Relaxed structures from a DFT study of N on S's site at the S core of the 30° Shockley partial in ZnS (F-43m)

They can include metastable forms and reference structures, such as a clean host or a free molecule. Learned potentials proposed many of the starting structures, and made any amorphous part.

The defect in the dipole's cell (NS287Zn288, charge +1), relaxed in r2SCAN:
576
Lattice="20.4859 -18.6917 0.9476 19.2474 18.6917 -1.1336 0 0 15.2456" pbc="T T T"
Zn 12.669 9.675 -0.464
Zn 25.905 9.762 -0.525
S 12.693 12.032 -0.463
S 25.898 12.074 -0.486
S 21.549 5.832 -0.365
Zn 17.092 6.559 -0.365
Zn 23.73 6.637 -0.424
S 17.092 8.903 -0.4
S 23.714 8.957 -0.443
Zn 19.294 9.698 -0.395
S 19.314 12.036 -0.378
Zn 14.913 12.795 -0.392
Zn 21.517 12.836 -0.406
Zn 21.609 3.506 -0.279
S 21.559 15.17 -0.343
Zn 17.184 15.934 -0.307
S 17.484 -0.423 -0.059
S 24.024 -0.4 -0.075
Zn 19.637 0.381 -0.083
Zn 26.152 0.444 -0.107
S 22.003 -3.501 0.096
Zn 17.536 -2.754 0.128
Zn 24.195 -2.739 0.114
Zn 13.091 0.312 0.074
S 15.372 -3.543 0.246
S 28.751 -3.443 0.218
Zn 15.441 -5.852 0.261
Zn 28.737 -5.828 0.305
S 13.265 -6.635 0.419
Zn 30.992 -2.776 0.538
Zn 8.86 -5.861 0.573
S 8.891 -3.547 0.647
S 35.446 -3.549 0.623
Zn 4.518 -2.718 0.738
S 37.778 -0.414 0.748
Zn 11.2 -3.081 0.757
S 4.587 -0.379 0.844
S 31.181 -0.399 0.808
Zn 35.609 0.385 0.799
Zn 2.416 0.41 0.902
Zn 8.887 0.388 0.864
S 35.745 2.714 0.982
Zn 4.816 3.526 1.076
Zn 31.468 3.607 1.113
S 10.979 -0.618 1.247
S 9.282 2.691 1.151
S 31.443 5.9 1.183
Zn 7.106 6.61 1.23
Zn 29.254 0.63 1.316
S 29.252 2.875 1.347
Zn 11.554 3.367 1.44
S 11.55 5.739 1.401
Zn 27.025 6.705 1.355
S 13.772 8.889 1.448
S 27.028 9.009 1.367
Zn 24.807 12.85 1.429
S 18.23 5.806 1.547
S 24.856 5.865 1.478
Zn 13.761 6.533 1.488
Zn 20.423 6.599 1.538
S 20.407 8.931 1.509
Zn 15.981 9.673 1.501
Zn 22.603 9.729 1.468
S 16.007 12.02 1.515
S 22.607 12.056 1.493
Zn 18.217 12.81 1.531
S 16.106 2.667 1.599
S 22.735 2.721 1.636
Zn 18.292 3.47 1.628
Zn 24.885 3.55 1.555
S 18.264 15.151 1.594
Zn 20.475 15.956 1.571
S 20.743 -0.401 1.843
S 27.324 -0.382 1.829
Zn 16.373 0.334 1.828
Zn 22.903 0.397 1.819
S 14.261 -0.546 1.892
S 23.08 -15.947 2.017
S 18.692 -3.515 2.025
S 25.355 -3.485 2.04
Zn 20.87 -2.734 1.994
Zn 18.706 -15.173 2.054
S 18.76 -12.843 2.129
S 25.369 -12.826 2.104
Zn 20.965 -12.051 2.094
S 20.984 -9.716 2.122
Zn 23.187 -8.941 2.121
S 23.184 -6.598 2.093
Zn 18.742 -5.844 2.103
Zn 25.387 -5.839 2.126
Zn 13.99 -2.961 2.128
Zn 27.564 -2.75 2.086
Zn 14.408 -12.036 2.216
S 27.619 -9.727 2.183
Zn 16.584 -8.941 2.177
S 16.56 -6.626 2.172
S 29.851 -6.612 2.228
S 14.391 -9.731 2.263
Zn 29.836 -8.981 2.276
Zn 12.203 -5.617 2.306
N 12.196 -3.684 2.291
Zn 9.991 -8.891 2.395
S 10.006 -6.592 2.443
Zn 32.077 -5.886 2.385
S 32.115 -3.523 2.447
Zn 34.357 -2.773 2.532
S 5.578 -3.518 2.633
Zn 7.79 -2.769 2.556
S 7.749 -0.419 2.706
S 34.488 -0.424 2.695
Zn 32.357 0.43 2.737
Zn 38.876 0.392 2.666
S 1.317 -0.395 2.802
Zn 5.621 0.429 2.782
Zn 34.696 3.53 2.9
S 32.481 2.739 3.003
S 5.916 2.75 2.985
Zn 8.174 3.467 3.059
S 8.213 5.815 3.141
Zn 30.347 6.69 3.103
S 28.14 5.931 3.249
S 10.454 8.91 3.246
Zn 28.116 3.646 3.265
Zn 10.443 6.544 3.289
Zn 12.668 9.673 3.346
Zn 25.91 9.77 3.279
S 12.693 12.03 3.348
S 25.911 12.084 3.319
S 11.066 -0.634 3.376
S 12.769 2.639 3.382
S 14.904 5.79 3.405
S 21.551 5.833 3.446
Zn 17.108 6.573 3.446
Zn 23.732 6.64 3.386
S 17.097 8.913 3.411
S 23.718 8.961 3.366
Zn 19.299 9.703 3.416
S 19.313 12.039 3.433
Zn 14.912 12.794 3.42
Zn 21.515 12.836 3.406
S 19.435 2.709 3.55
S 26.005 2.749 3.467
Zn 14.969 3.45 3.48
Zn 21.609 3.507 3.531
S 21.551 15.169 3.469
Zn 17.183 15.934 3.508
S 24.024 -0.399 3.744
Zn 13.18 0.344 3.72
Zn 19.621 0.382 3.735
Zn 26.153 0.444 3.708
S 17.459 -0.413 3.766
Zn 21.988 -15.164 3.926
S 22.004 -3.5 3.914
Zn 11.263 -3.083 3.873
Zn 17.534 -2.746 3.904
Zn 24.196 -2.738 3.929
S 19.777 -15.966 3.955
S 22.057 -12.828 3.998
Zn 17.678 -12.051 4.044
Zn 24.269 -12.05 4.01
S 24.3 -9.706 4.03
Zn 19.878 -8.942 4.032
S 19.862 -6.61 4.013
S 26.524 -6.588 4.043
Zn 22.056 -5.839 3.994
S 15.369 -3.538 3.988
S 28.751 -3.443 4.03
S 15.474 -12.843 4.116
S 17.68 -9.727 4.081
Zn 26.512 -8.946 4.08
Zn 15.438 -5.85 4.087
Zn 28.737 -5.829 4.116
Zn 13.282 -8.929 4.166
S 13.257 -6.632 4.173
S 11.079 -9.702 4.285
Zn 8.871 -5.833 4.34
S 8.946 -3.519 4.396
S 35.445 -3.549 4.436
Zn 30.992 -2.776 4.35
Zn 8.974 0.349 4.54
Zn 4.508 -2.722 4.551
S 31.181 -0.398 4.62
S 37.777 -0.415 4.569
Zn 35.608 0.384 4.614
S 4.554 -0.385 4.67
Zn 2.394 0.414 4.725
S 35.744 2.713 4.796
S 9.343 2.64 4.944
Zn 4.815 3.527 4.892
Zn 31.468 3.612 4.925
S 31.443 5.906 4.995
Zn 7.108 6.606 5.039
Zn 29.256 0.633 5.129
S 29.253 2.878 5.159
S 11.559 5.744 5.208
Zn 27.019 6.695 5.165
S 27.013 8.998 5.178
Zn 24.818 12.865 5.232
Zn 11.599 3.368 5.253
S 24.85 5.86 5.29
Zn 13.767 6.541 5.3
Zn 20.431 6.607 5.35
S 13.775 8.897 5.26
S 20.414 8.938 5.319
Zn 15.985 9.678 5.313
Zn 22.61 9.737 5.277
S 16.01 12.025 5.327
S 22.618 12.064 5.301
Zn 18.22 12.813 5.344
S 16.114 2.701 5.414
S 22.73 2.718 5.448
Zn 18.304 3.483 5.442
Zn 24.881 3.546 5.367
S 18.239 5.818 5.358
S 18.268 15.153 5.408
Zn 20.48 15.956 5.388
S 27.326 -0.381 5.642
Zn 16.314 0.37 5.637
Zn 22.89 0.395 5.633
S 14.149 -0.42 5.69
S 20.726 -0.401 5.659
S 23.076 -15.944 5.828
S 18.668 -3.504 5.831
Zn 20.855 -2.734 5.804
Zn 18.705 -15.173 5.869
S 18.76 -12.843 5.943
S 25.368 -12.825 5.915
Zn 20.965 -12.052 5.91
S 20.985 -9.717 5.936
Zn 23.188 -8.941 5.934
S 23.186 -6.598 5.906
Zn 18.74 -5.833 5.916
Zn 25.388 -5.839 5.938
S 25.356 -3.485 5.853
Zn 14.274 -2.764 5.886
Zn 27.565 -2.75 5.899
Zn 14.404 -12.018 6.03
S 27.62 -9.731 5.991
Zn 16.579 -8.936 5.992
S 16.554 -6.616 5.992
S 29.852 -6.612 6.038
S 12.117 -3.565 6.012
S 14.378 -9.708 6.076
Zn 29.837 -8.982 6.085
Zn 12.176 -5.864 6.089
Zn 9.971 -8.922 6.2
S 9.959 -6.618 6.244
Zn 32.077 -5.886 6.197
S 32.115 -3.523 6.258
Zn 34.357 -2.773 6.346
Zn 7.839 -2.719 6.312
S 5.615 -3.504 6.424
S 7.849 -0.39 6.442
S 34.487 -0.424 6.509
Zn 32.357 0.432 6.549
Zn 38.882 0.391 6.487
S 1.324 -0.395 6.632
Zn 5.702 0.408 6.551
Zn 34.695 3.534 6.711
S 5.937 2.742 6.781
S 32.482 2.741 6.814
Zn 8.198 3.442 6.846
S 8.222 5.804 6.937
Zn 30.347 6.694 6.915
Zn 28.115 3.647 7.077
S 28.14 5.933 7.061
Zn 10.446 6.548 7.096
S 10.457 8.914 7.055
Zn 25.902 9.766 7.093
S 25.9 12.079 7.13
S 12.77 2.677 7.206
S 14.91 5.806 7.218
Zn 23.73 6.638 7.198
S 17.103 8.922 7.222
S 23.713 8.959 7.179
Zn 12.671 9.676 7.158
Zn 19.306 9.71 7.226
S 12.695 12.034 7.16
S 19.323 12.046 7.244
Zn 14.914 12.797 7.233
Zn 21.527 12.843 7.215
S 26.004 2.749 7.278
Zn 14.965 3.464 7.299
Zn 21.606 3.505 7.345
S 21.55 5.832 7.259
Zn 17.113 6.582 7.258
S 21.578 15.176 7.276
Zn 17.187 15.935 7.322
S 10.948 -0.527 7.426
S 19.43 2.711 7.366
Zn 19.585 0.382 7.544
Zn 26.15 0.444 7.518
S 17.409 -0.398 7.576
S 24.021 -0.4 7.552
Zn 13.004 0.354 7.6
Zn 21.992 -15.166 7.741
S 21.998 -3.5 7.721
Zn 17.546 -2.729 7.732
Zn 24.192 -2.739 7.739
S 19.78 -15.966 7.767
S 22.06 -12.83 7.811
Zn 24.271 -12.051 7.822
S 24.302 -9.707 7.842
Zn 19.878 -8.941 7.843
S 19.861 -6.608 7.822
Zn 22.056 -5.838 7.805
S 15.364 -3.499 7.83
S 28.752 -3.444 7.842
S 15.472 -12.837 7.924
Zn 17.678 -12.05 7.856
S 17.679 -9.724 7.891
Zn 26.514 -8.946 7.888
S 26.526 -6.588 7.853
Zn 15.432 -5.824 7.891
Zn 28.739 -5.83 7.928
Zn 13.279 -8.917 7.993
S 13.243 -6.604 8.024
Zn 11.033 -2.728 7.958
S 11.076 -9.695 8.097
Zn 8.859 -5.845 8.16
S 8.85 -3.537 8.224
S 35.449 -3.547 8.249
Zn 30.992 -2.776 8.162
Zn 4.544 -2.715 8.348
S 31.18 -0.398 8.431
S 37.779 -0.414 8.385
Zn 9.104 0.366 8.386
Zn 35.61 0.386 8.427
S 4.631 -0.377 8.472
Zn 2.453 0.406 8.534
S 35.746 2.715 8.606
Zn 4.834 3.519 8.69
Zn 31.468 3.613 8.736
S 9.32 2.696 8.773
S 31.443 5.907 8.806
Zn 7.115 6.607 8.833
Zn 29.255 0.633 8.938
S 29.253 2.877 8.969
S 11.56 5.769 9.024
Zn 27.019 6.697 8.978
S 27.012 9.001 8.991
Zn 24.821 12.869 9.048
Zn 11.57 3.398 9.054
S 24.85 5.861 9.102
Zn 13.77 6.549 9.113
S 13.779 8.904 9.073
S 20.414 8.939 9.132
Zn 15.989 9.683 9.125
Zn 22.608 9.739 9.09
S 16.015 12.029 9.138
S 22.62 12.067 9.114
S 16.105 2.704 9.231
Zn 24.88 3.546 9.179
S 18.236 5.818 9.172
Zn 20.429 6.607 9.163
Zn 18.226 12.816 9.154
S 18.282 15.156 9.217
Zn 20.498 15.957 9.195
S 22.729 2.718 9.26
Zn 18.296 3.483 9.259
Zn 22.884 0.394 9.438
S 20.718 -0.401 9.458
S 27.325 -0.382 9.451
Zn 16.276 0.374 9.473
S 23.094 -15.949 9.635
S 18.673 -3.504 9.645
Zn 20.859 -2.733 9.616
S 14.1 -0.398 9.552
Zn 18.708 -15.174 9.681
S 25.377 -12.83 9.722
Zn 20.967 -12.052 9.721
S 20.986 -9.717 9.745
Zn 23.19 -8.942 9.745
S 23.186 -6.599 9.715
Zn 18.739 -5.834 9.724
Zn 25.389 -5.84 9.748
S 25.355 -3.486 9.662
Zn 27.564 -2.751 9.709
Zn 14.238 -2.725 9.737
S 18.762 -12.844 9.753
Zn 14.404 -12.019 9.84
S 27.623 -9.729 9.797
Zn 16.58 -8.93 9.8
S 16.548 -6.608 9.792
S 14.38 -9.707 9.888
Zn 29.84 -8.982 9.897
S 29.853 -6.612 9.85
Zn 12.133 -5.795 9.936
S 12.058 -3.479 9.938
Zn 9.971 -8.919 10.016
Zn 32.078 -5.885 10.009
S 9.947 -6.611 10.065
S 32.115 -3.522 10.07
S 5.609 -3.497 10.249
Zn 34.357 -2.772 10.156
Zn 7.825 -2.716 10.16
S 7.947 -0.381 10.278
S 34.485 -0.423 10.319
Zn 38.901 0.389 10.293
S 1.349 -0.394 10.433
Zn 5.772 0.408 10.371
Zn 32.356 0.432 10.359
Zn 34.695 3.533 10.521
S 5.938 2.746 10.595
S 32.481 2.742 10.624
Zn 8.178 3.494 10.653
Zn 30.347 6.693 10.727
S 8.216 5.841 10.751
Zn 28.115 3.646 10.888
S 28.14 5.933 10.871
Zn 10.448 6.555 10.915
S 10.458 8.921 10.871
Zn 25.902 9.767 10.908
S 25.9 12.081 10.948
S 12.735 2.658 11.011
S 14.901 5.792 11.032
Zn 23.729 6.639 11.011
S 17.1 8.916 11.034
S 23.713 8.959 10.991
Zn 12.673 9.678 10.972
Zn 19.302 9.707 11.039
S 12.696 12.035 10.972
Zn 14.916 12.797 11.043
Zn 21.527 12.843 11.028
S 26.005 2.749 11.089
Zn 14.939 3.445 11.112
S 21.548 5.832 11.071
Zn 17.104 6.574 11.07
S 19.323 12.044 11.056
S 21.581 15.177 11.093
Zn 17.19 15.934 11.127
S 19.429 2.71 11.178
Zn 21.604 3.504 11.158
Zn 19.594 0.381 11.349
Zn 26.15 0.443 11.326
S 17.423 -0.405 11.378
S 24.022 -0.401 11.357
Zn 22.003 -15.17 11.547
S 21.999 -3.501 11.532
Zn 17.542 -2.735 11.548
Zn 24.192 -2.74 11.549
Zn 12.949 0.335 11.451
S 19.789 -15.967 11.576
S 22.065 -12.833 11.62
Zn 24.278 -12.055 11.629
S 19.861 -6.61 11.628
Zn 22.056 -5.839 11.614
S 15.362 -3.509 11.641
S 15.473 -12.838 11.733
Zn 17.678 -12.05 11.664
S 17.68 -9.725 11.696
S 24.304 -9.71 11.651
Zn 19.878 -8.942 11.652
Zn 26.516 -8.948 11.697
S 26.526 -6.59 11.663
Zn 15.433 -5.83 11.703
Zn 28.739 -5.83 11.738
S 28.751 -3.444 11.652
Zn 13.278 -8.917 11.803
S 13.241 -6.604 11.824
S 11.076 -9.696 11.909
Zn 11.035 -2.72 11.949
Zn 8.86 -5.844 11.995
Zn 30.992 -2.776 11.972
S 8.851 -3.533 12.063
S 35.45 -3.546 12.058
Zn 4.546 -2.712 12.177
S 31.179 -0.398 12.241
S 37.781 -0.414 12.185
Zn 9.031 0.402 12.219
Zn 35.612 0.385 12.233
S 4.655 -0.373 12.279
Zn 2.468 0.404 12.34
S 11.075 -0.498 12.396
S 35.748 2.714 12.414
Zn 4.832 3.518 12.504
Zn 31.468 3.612 12.547
S 9.273 2.726 12.581
S 31.442 5.905 12.617
Zn 29.254 0.633 12.749
Zn 7.11 6.615 12.654
S 29.253 2.877 12.781
S 11.553 5.745 12.841
Zn 27.019 6.694 12.789
S 27.012 8.997 12.802
Zn 11.536 3.364 12.859
S 24.85 5.86 12.912
Zn 13.761 6.536 12.925
S 13.775 8.893 12.885
S 20.411 8.936 12.944
Zn 15.984 9.675 12.937
Zn 22.607 9.737 12.903
S 16.011 12.022 12.949
S 22.618 12.066 12.928
Zn 24.818 12.87 12.866
S 16.1 2.687 13.041
Zn 24.882 3.546 12.989
S 18.232 5.813 12.983
Zn 20.425 6.604 12.974
Zn 18.221 12.812 12.965
S 18.272 15.152 13.027
Zn 20.485 15.956 13.003
S 22.732 2.717 13.07
Zn 18.289 3.478 13.07
Zn 22.895 0.394 13.246
S 20.734 -0.404 13.261
S 27.324 -0.382 13.261
Zn 16.331 0.356 13.296
S 23.094 -15.95 13.448
Zn 20.856 -2.736 13.427
S 14.188 -0.439 13.397
Zn 18.71 -15.174 13.488
S 25.375 -12.831 13.536
Zn 20.969 -12.053 13.528
S 23.186 -6.6 13.525
Zn 18.741 -5.838 13.533
S 18.671 -3.51 13.459
S 25.356 -3.486 13.472
Zn 27.564 -2.75 13.52
S 18.763 -12.844 13.561
Zn 14.404 -12.02 13.65
S 20.987 -9.718 13.555
S 27.62 -9.723 13.614
Zn 16.579 -8.939 13.608
Zn 23.19 -8.943 13.554
S 16.556 -6.621 13.593
Zn 25.389 -5.841 13.559
Zn 14.275 -2.766 13.591
S 14.379 -9.711 13.696
Zn 29.838 -8.978 13.71
S 29.852 -6.609 13.663
Zn 9.971 -8.925 13.832
Zn 12.173 -5.858 13.78
Zn 32.078 -5.884 13.82
S 9.957 -6.622 13.884
S 12.111 -3.559 13.861
S 32.115 -3.521 13.881
Zn 34.358 -2.772 13.966
Zn 7.846 -2.72 14.008
S 5.619 -3.496 14.076
S 34.487 -0.423 14.127
Zn 38.891 0.391 14.096
S 1.336 -0.394 14.228
S 7.908 -0.379 14.15
Zn 5.734 0.407 14.216
Zn 32.356 0.43 14.169
Zn 34.696 3.529 14.33
S 5.923 2.745 14.419
S 32.482 2.739 14.435
Zn 8.16 3.492 14.481
Zn 30.347 6.69 14.54
S 8.209 5.837 14.573
Zn 28.116 3.646 14.7
S 28.14 5.932 14.684
Zn 10.442 6.55 14.723
S 10.455 8.916 14.682
S 12.708 2.587 14.833
S 14.889 5.763 14.843
S 26.005 2.749 14.9
Zn 14.924 3.411 14.921
S 19.436 2.707 14.984
S 19.784 -15.966 15.387
Zn 21.997 -15.168 15.356
S 22.061 -12.831 15.431
Zn 24.274 -12.053 15.44
S 19.862 -6.612 15.44
Zn 22.055 -5.84 15.425
S 15.474 -12.843 15.541
Zn 17.679 -12.052 15.474
S 17.68 -9.728 15.507
S 24.301 -9.708 15.463
Zn 19.878 -8.943 15.462
Zn 26.514 -8.946 15.513
S 26.524 -6.588 15.477
Zn 13.283 -8.93 15.626
S 11.079 -9.701 15.722
